Computed values

1. C21H14BrClN2 [P-1]: r2SCAN+rVV10 size of the Cl NMR quadrupolar coupling C$_{Q}$ 68.3 MHz, highest-frequency Cl NQR line 34.2 MHz
2. Hg4TeSeS2 [I-42m]: r2SCAN+rVV10 interband contribution to ε$_{2}$ at 0.5 eV 4.5, interband contribution to ε$_{2}$ at 0.75 eV 4.2, interband contribution to ε$_{2}$ at 1 eV 4.0, interband contribution to ε$_{2}$ at 1.25 eV 4.0, interband contribution to ε$_{2}$ at 1.5 eV 4.2, interband contribution to ε$_{2}$ at 2 eV 6.4
3. Bi4 S7 Sn1 [P$\bar{3}$m1]: r2SCAN+rVV10 electron DOS effective mass 0.47 m₀, conduction band effective density of states N$_{c}$ at 300 K 8e+18 cm^-3, gap to the next-higher conduction band 0.11 eV, hole eff. mass 1.7 m₀, m*$_{DOS}$,h 5.1 m₀, N$_{V}$ (300 K) 2.9e+20 cm^-3
4. Co1 Hf4 N2 [Cmcm]: r²SCAN size of the N NMR quadrupolar coupling C$_{Q}$ 0.161 MHz, highest-frequency N NQR line 0.151 MHz